First-principles data

According to PBEsol+D3(BJ), CsPbCl₂F in Cmmm, #65 (remark: doubtful: it includes the strain energy of another functional's geometry) has an energy of mixing from CsPbF3 and CsPbCl3 in the Amm2 structure of 13.36 meV/atom.